Computed values

r2SCAN+DMFT at 600 K with a fixed double counting gives YCo3B2 in P6/mmm a magnetic-ion share of the DMFT DOS at the gap edge where that share is smaller (0 if gapless or if a wide band sets the gap) of 0.00 % and a mean persistent Co moment (DMFT) of 0.14 Bohr magnetons.
DFT-r2SCAN predicts that the (11-20) surface plane of hexagonal antiperovskite Ba₃SbN in P6₃/mmc, No. 194 has a surface energy per unit area of 0.6 J m-2.
r2SCAN+U gives BaMn₂F₆ in P-31m, No. 162 a calculated Eg (direct) of 3.61 eV.
r2SCAN+rVV10 predicts that Te₁₇Se₁₂ in P1, No. 1 has a ΔEf of 0.1 eV atom⁻¹.
DFT-r2SCAN predicts that Ba2CaSi4B2O14 in I-42m has a density of 3.62 g/cm³, a decomposition energy (negative if stable) of -13 meV per atom and a cohesive energy of 6.47 eV atom⁻¹.
DFT-r2SCAN predicts that Ca₃AsP₂ in P-62m, No. 189 has a magnetic moment per atom of 0.0 μB per atom.
r2SCAN+rVV10 gives Nd₂Ti₃O₈Br₂ in Pbcn, No. 60 a bulk modulus B of 94 GPa.
PBEsol+DMFT at 600 K with a fixed double counting, paramagnetic predicts that Ti8Rh7Al15 in Imm2 has a DMFT bandgap Eg in the PM phase of 0.0 eV, a DMFT mass renormalization of 1.17, a DMFT Sommerfeld coefficient per mole of formula units of 53.2 mJ/(mol K²), a highest DMFT-calculated instantaneous local moment along the quantization axis of 1.68 Bohr magnetons and a max. long-lived local moment mz (DMFT, PM phase) of 0.20 Bohr magnetons.